formula	case	functional	remark	result
decomposition of adsorbed Ru(CH2CHCH2)2 to adsorbed Ru(CH2CHCH2) and adsorbed CH2CHCH2 on the Ru(0001) surface	-	optB88-vdW//rev-vdW-DF2	the same calculation in rev-vdW-DF2 missed its lab check; close to its periodic image, so may depend on the cell's size	activation barrier from the adsorbed reactant 0.36 eV
elementary step CCO* + * → CO* + C* on Ir(100)	-	r2SCAN+rVV10//rev-vdW-DF2	the same calculation in rev-vdW-DF2 missed its lab check	activation barrier from the adsorbed reactant 0.61 eV
CH3OH* dissociation to CH2OH* and H* on the Mo(321) surface at a Cp precoverage of 2.4 nm⁻²	in-plane cell area 1.67 nm²	rev-vdW-DF2	this method missed its lab check on clean surfaces' barriers; the layer has a lower arrangement that the search missed	activation barrier from the adsorbed reactant 0.76 eV; reverse activation barrier from the separately adsorbed products 1.10 eV
the reaction CH3OH* → CH2OH* + H* on Rh(111) precovered with 1.9 (Cp) per nm²	1.57 nm² cell	rev-vdW-DF2	this method missed its lab check on clean surfaces' barriers	activation barrier from the adsorbed reactant 0.65 eV; reverse activation barrier from the separately adsorbed products 0.75 eV
the reaction Cu(hfac)(cod)* → Cu(cod)* + hfac* on Al-terminated θ-CuAl2(001) precovered with 3.8 CH3 per nm²	1.83 nm² cell, cod: 1,5-cyclooctadiene, hfac: hexafluoroacetylacetonate	optB88-vdW//rev-vdW-DF2	the same calculation in rev-vdW-DF2 missed its lab check on clean surfaces' barriers; the surface itself rearranges; a bond is so stretched that an adsorbate may be little more than its pieces; an adsorbed state may be short-lived; it may split as it lands; the search may have missed a lower arrangement of the layer	activation barrier from the adsorbed reactant 0.38 eV